Computed values

PET-OMat-S (machine-learned potential) run on monoclinic Co2NiAl3 (#12), under biaxial strain of -4.5% in the (001) plane finished: energy relative to the unstrained cell = 38.05 meV/atom, mean in-plane stress, positive in tension = -11.77 GPa
optPBE-vdW run on tetragonal Ga2Te3 (#109), under biaxial strain of +0.75% in the (001) plane finished: energy relative to the unstrained cell = 0.603 meV/atom, mean in-plane stress, positive in tension = 0.390 GPa
PBEsol run on ThOsH6 (R-3m), +3% biaxial strain in the (10-10) plane, other dimensions held finished: energy relative to the unstrained cell = 11.10 meV/atom, mean in-plane stress, positive in tension = 6.690 GPa
PET-OMAD-S (machine-learned potential) run on zinc-blende InP, strained +1.2% in shear between [110] and [001] finished: energy relative to the unstrained cell = 0.525 meV/atom, shear stress = 0.534 GPa
PBEsol run on rhombohedral BaBiO3 (R-3), +3.38% shear strain between [1-100] and [0001] (remark: doubtful: the cells may differ in a second way, such as a distortion that only some of them made, so their differences needn't come from the stated change) finished: energy relative to the unstrained cell = 0.751 meV/atom, shear stress = 1.246 GPa
PET-OMat-S (machine-learned potential) run on BaSr2ZrAl2O9 (P-3m1), +1% biaxial strain in the (0001) plane finished: energy relative to the unstrained cell = 2.083 meV/atom, mean in-plane stress, positive in tension = 2.616 GPa
BLYP run on cubic Mg4SSe3 (#221), +0.8% [110] uniaxial strain finished: energy relative to the unstrained cell = 0.451 meV/atom, uniaxial stress, positive in tension = 0.828 GPa
PET-OMat-S (machine-learned potential) run on Ag2CdSnS4 (Pm), +4.5% uniaxial strain along [100] finished: energy relative to the unstrained cell = 8.829 meV/atom, uniaxial stress, positive in tension = 2.506 GPa
r2SCAN run on monoclinic Be2ZnSe3 (#9), +3.6% (001) biaxial strain, out-of-plane dimension fixed finished: energy relative to the unstrained cell = 26.49 meV/atom, mean in-plane stress, positive in tension = 5.745 GPa
r²SCAN+D3(BJ) run on rhombohedral HfSeH2 (#166), under biaxial strain of -1% in the (0001) plane finished: energy relative to the unstrained cell = 2.077 meV/atom, mean in-plane stress, positive in tension = -2.672 GPa
PBEsol run on triclinic CdGaAlSSe3 (#1), under biaxial strain of +2% in the (001) plane finished: energy relative to the unstrained cell = 2.384 meV/atom, mean in-plane stress, positive in tension = 0.762 GPa
PBEsol run on alpha-TeO2 (#92), +2.4% [100] uniaxial strain finished: energy relative to the unstrained cell = 0.751 meV/atom, uniaxial stress, positive in tension = 0.727 GPa